[r2SCAN] orthorhombic Sr₂SnN₂ in No. 64: one-dimensional r.m.s. amplitude of vibration of strontium atoms at 0 K = 0.041 Å, one-dimensional r.m.s. amplitude of vibration of tin atoms at 0 K = 0.036 Å, one-dimensional r.m.s. amplitude of vibration of nitrogen atoms at 0 K = 0.062 Å